r2SCAN ΔSCF on r2SCAN+rVV10 geometries gives an In atom (bonded to 3 Cl, and to N of the surface) of intact adsorbed InCl3 on β-Si3N4(0001) termination carrying 6.0 NH2 + 6.0 NH per nm² (coverage 0.67 per nm²) (remark: not checked against measurements) a XPS chemical shift of In 3d5/2 vs. In bonded to 3 Cl in InCl3(g) of -3.57 eV, an initial-state component of the In 3d5/2 binding energy shift with respect to In coordinated by 3 Cl atoms in gaseous InCl3 of -2.46 eV and a core-hole screening part of the In 3d5/2 CLS relative to In coordinated to 3 Cl in an isolated InCl3 molecule of -1.11 eV.
PBE0-D3(BJ)//ωB97X-D3(BJ) gives the gas-phase dissociative ionization e⁻ + MgCp(SMe) → Mg(SMe)⁺ + Cp + 2 e⁻ (remark: not checked against measurements) a 0 K thermochemical limit for the reaction of 10.55 eV.
PBEsol ΔSCF on r2SCAN+rVV10 geometries gives an F atom (in C4HF6; bonded to C; F-C 1.34 Å; one of 4 alike) of reacted hexafluorobutadiene (turned into C4HF6 (with H from the slab, on Ru)) on H-covered Ru(0001) (θ = 1 ML, fcc sites) (coverage 0.99 per nm²) (remark: not checked against measurements; other products may be lower) a ΔEB(F 1s) vs. C4F6(g) (F bound to C, 1.31 Å from its heavy neighbor) after adding the work function Φ of the adsorbate-free surface of -2.75 eV.
r2SCAN predicts that interstitial H in AlSb (F-43m) (charge -1) has a 2nd to 5th shortest H–Sb interatomic distance of 3.16 Å, a k_stretch(H–Sb) for the 2nd–5th closest Sb atoms to H of 0.7 eV/Å², a H–Sb distance (6th nearest Sb atom) of 3.50 Å and a H–Sb stretching force constant for the 6th nearest Sb atom of 0.1 eV/Å².
non-spin-polarized r2SCAN+rVV10//rev-vdW-DF2 predicts that the reaction CNH* → CN* + H* on C49-TiSi2(021) (remark: the same calculation in rev-vdW-DF2 missed its lab check; these minima needn't be the lowest) has a forward Eb with the local minimum just ahead of the TS on the path as initial state of 0.064 eV and an intrinsic reverse barrier from the local minimum adjoining the transition state on the product side of 0.711 eV.
r2SCAN+rVV10 gives O3 adsorbed on fluorinated bixbyite Y2O3(111), with 3.1 bridging F per nm² (coverage 0.52 per nm², intact) (remark: the gap nearly closes, so it's sensitive to the cell and method) a Bader charge on the adsorbate (net, positive for electron loss) of -0.44 e and an adsorption-induced vacuum level shift of 0.12 eV.
rev-vdW-DF2 gives IrF2 on the Si-terminated IrSi(011) surface (axes b < a < c) (remark: this method missed its lab check; some starts fell apart, so it may be short-lived) a formation energy with Ir(s), HF(g) and H2(g) as reference states of 1.06 eV.
HSE06 ΔSCF on r2SCAN geometries predicts that a Ga atom (neighbours O at 1.84, 1.88 and 1.93 Å; H at 1.56 Å; nearest metal Zn at 3.02 Å; 1.56 Å from the defect) at an O vacancy holding one H (charge -1; as H on metal; the missing O was bonded to 2 Ga and 2 Zn; nearest metals Ga at 1.8 Å, Ga at 2.2 Å, Zn at 2.4 Å, Zn at 2.6 Å and Zn at 2.9 Å) in amorphous InGaZnO_x (In/Ga/Zn molar ratio 1/3/6) (remark: not checked against measurements; a learned potential made the glass; metals trap two of the electrons, and in HSE06 such forms are almost never as stable as charge +1; without the cell's charged background, about 0.2 eV higher per unit of positive charge) has a Ga 2p core-level binding energy shift relative to the Ga average in the defect-free film of 0.23 eV.
r2SCAN+rVV10 gives SiMe3(NHSiMe3) adsorbed on bare α-quartz SiO2(0001), closed by siloxane bridges (coverage 0.70 per nm², intact) an E_def,surf of 0.00 eV, an adsorbate strain energy (distortion/interaction analysis) of 0.02 eV, an E_int between the deformed adsorbate and surface of -0.52 eV and a non-local van der Waals contribution to the adsorption energy of -0.40 eV.
r2SCAN+rVV10 gives a free-standing (0001) film of 6 cation layers cut from wurtzite (P63mc) GaN (2×2 cell, with 3 × (NH2⁻ added on the positive face and H⁺ added on the negative face) per 35 Å² cell) (remark: not checked against measurements) an effective coordination number in cation layer 1, counted from the positively polarized surface of 3.9, an effective coordination number in cation layer 2, counted from the positively polarized surface of 4.0, an effective coordination number in cation layer 3, counted from the positively polarized surface of 4.0, an effective coordination number in cation layer 4, counted from the positively polarized surface of 4.0, an effective coordination number in cation layer 5, counted from the positively polarized surface of 4.0 and an effective coordination number in cation layer 6, counted from the positively polarized surface of 4.0.
binary-encounter-Bethe (BEB) theory on Hartree-Fock orbitals with an ωB97M-V threshold predicts that gaseous CH3 (name: methyl radical) has a σ_max (total electron-impact ionization) of 3.14 Å².
r2SCAN gives an interstitial C atom at the TiN(111)/Al3Sc(111) coincidence interface with N termination on the TiN side (most stable site, one solute atom per 0.87 nm², matched at 1:4 surface cells, rotated by 0°, TiN strained by -3.4% and -3.4%) (remark: an idealized interface, with no sites tried inside the TiN) a smallest C-Al spacing around the C solute of 2.03 Å, a smallest C-Sc spacing around the C solute of 2.15 Å, a smallest C-N spacing around the C solute of 2.59 Å, a Q_Bader(C solute) of -3.17 e and a Voronoi polyhedral volume of the C solute atom of 9.1 Å3.
r2SCAN+rVV10 gives a freestanding HfO2 membrane with (-111) faces and 5 cation layers, derived from the monoclinic P21/c polymorph (with 1 × (O replaced by 2 F) on each face per 44 Å² cell) (remark: not checked against measurements) a mean cation–fluorine bond length for 1-fold coordinated surface fluorine of 2.04 Å, a mean Bader charge on surface fluorine atoms coordinated to 1 cation of -0.77 e, an average bond length d_avg of surface F coordinated to 2 metal atoms of 2.13 Å, a mean net Bader charge of surface F coordinated to 2 metal atoms of -0.76 e, an average bond length d_avg of surface O coordinated to 3 metal atoms of 2.12 Å and a mean net Bader charge of surface O coordinated to 3 metal atoms of -1.30 e.
transition-state theory on rev-vdW-DF2//r2SCAN+rVV10 (no better than guessing on published processes) predicts that the initial uptake of tetrakis(dimethylamido)hafnium with no inhibitor on bare W(110) versus hydroxylated monoclinic ZrO2(-111), with 4.5 bridging OH per nm² (precursor at 10 Pa) (remark: this method missed its lab check on sticking probabilities; first steps on ideal surfaces, not a film's selectivity; this approach missed its lab check on selectivity; uptake on W(110) may be too high; uptake on ZrO2 may be too high) has a log10(R_W(110)/R_ZrO2) for uptake at 150 °C of 0.0, a log10(R_W(110)/R_ZrO2) for uptake at 250 °C of 0.0 and a log10(R_W(110)/R_ZrO2) for uptake at 350 °C of 0.0.
r2SCAN predicts that an unsupported 0.73-nm-thick nanosheet with (11-20) faces, made of TaN (P-6m2, hexagonal) (5 atomic layers) (remark: not checked against measurements; magnetic here, unlike the bulk, perhaps spuriously) has an energy ΔE above the bulk crystalline phase (T = 0 K) of 0.615 eV atom⁻¹ and a (E − E_bulk)/A at 0 K (A the nominal surface area) of 3.36 J/m².
r2SCAN molecular dynamics gives the recoil ejection of Si from the surface of adsorbate-free Si0.5Ge0.5(100) with p(2×2) dimer buckling (kick 50° from the outward normal at a random open azimuth to the Si atom, which has 3 Si-Ge bonds to the surface and lies 0.88 Å below the highest atom, 1.22 nm² cell at 0 K, one trajectory after a recoil of 7.029 eV) a normal component of the Si kinetic energy after 12.16 fs of 2.85 eV, a normal component of the Si kinetic energy after 22.95 fs of 3.09 eV, a normal component of the Si kinetic energy after 34.53 fs of 2.60 eV, a normal component of the Si kinetic energy after 47.98 fs of 1.62 eV, a normal component of the Si kinetic energy after 64.67 fs of 0.90 eV and a normal component of the Si kinetic energy after 87.41 fs of 0.56 eV.
r2SCAN predicts that a Zn atom (bonded to 3 O and 1 H; to 4 O without the defect; 2.01 Å from the defect) at an O vacancy holding one H (charge +1; as H on metal; the missing O was bonded to 1 In, 1 Ga and 2 Zn; nearest metals Ga at 1.8 Å, Zn at 2.0 Å, Zn at 2.4 Å, In at 2.6 Å and Zn at 3.5 Å) in amorphous InGaZnO_x (In/Ga/Zn molar ratio 2/1/3) (remark: not checked against measurements; a learned potential made the glass; without the cell's charged background, about 0.2 eV higher per unit of positive charge; with the core hole its sign may differ) has a Zn 1s binding energy shift in the initial-state approximation, relative to the Zn mean in the pristine film of 1.14 eV and a defect-induced initial-state shift in the Zn 1s binding energy of the same atom of 0.61 eV.
CCSD(T)//ωB97X-D3(BJ) predicts that the gas-phase dissociative ionization e⁻ + SiMe3(O2CH) → SiMe2(O2CH)⁺ + CH3 + 2 e⁻ (remark: not checked against measurements) has a 0 K thermochemical limit for the reaction of 9.68 eV.
RPBE on rescaled r2SCAN geometries gives a free-standing [111] NW (diameter 0.85 nm) of Cu (Fm-3m, cubic) (31 atoms per repeat) (remark: this method missed its lab check on elements' work functions) a work function of 4.13 eV.
HSE06 on r2SCAN geometries predicts that the Shockley partial with its Burgers vector at 90° to the dislocation line in ZnSe (F-43m, cubic) (Burgers vector 1/6⟨112⟩, line along ⟨110⟩, glide plane (111), lowest core structure found, dipole array with cores 19 Å apart) (remark: this method missed its lab check; may be wrong, to judge by measurements) has a HOMO position above bulk Ev, both cores considered, bulk bandgap 2.42 eV of 1.46 eV and a lowest unoccupied state above the bulk valence band maximum, over both dislocation cores, for a bulk band gap of 2.42 eV of 2.09 eV.
rev-vdW-DF2 gives the reaction MoOCl3* → MoCl3* + O* on Mo/N-terminated β-Mo2N(001) (remark: this method puts whole depositions too far uphill) a reaction energy E_rxn, non-interacting separate adsorbates of 0.98 eV.
transition-state theory on r2SCAN+rVV10 gives the reaction MeSH → SMe* + H* (by S-H scission; MeSH = methanethiol) on bare W(110) (1.13 nm² cell, gas at 10 Pa) (remark: this method missed its lab check on sticking probabilities; an upper limit; no saddle was found) a log10 of the net rate per site in s⁻¹ at 150 °C, ignoring competing reactions of 4.6, a log10 of the net rate per site in s⁻¹ at 250 °C, ignoring competing reactions of 4.5, a log10 of the net rate per site in s⁻¹ at 350 °C, ignoring competing reactions of 4.5 and a log10 of the net rate per site in s⁻¹ at 450 °C, ignoring competing reactions of 4.5.
transition-state theory on rev-vdW-DF2//r2SCAN+rVV10 gives the reaction RuCp2 → C10H9Ru* + H* (by C-H scission; RuCp2 = bis(cyclopentadienyl)ruthenium) on clean molybdenum (110) surface (1.12 nm² cell, gas at 10 Pa) (remark: this method missed its lab check on sticking probabilities; assumes that the H is carried off; crowded by its periodic images; the adsorbed molecule has a nearly broken bond) a log10 of the net rate per site in s⁻¹ at 150 °C, ignoring competing reactions of 4.2, a log10 of the net rate per site in s⁻¹ at 250 °C, ignoring competing reactions of 4.2, a log10 of the net rate per site in s⁻¹ at 350 °C, ignoring competing reactions of 4.1 and a log10 of the net rate per site in s⁻¹ at 450 °C, ignoring competing reactions of 4.1.
optB86b-vdW gives a 4-layer stack of BN in Ab Bc Ca Ab stacking (sites lettered from the bottom, anions in capitals) (remark: not checked against measurements) a lattice constant (fixed at the monolayer value) of 2.510 Å, an Eb per interface of 25.32 meV/Å^2, an electrostatic potential step Δφ across the slab (vacuum above minus below) of 430.7 mV and an OOP 2D polarization (positive when pointing up) of 3.813 pC/m.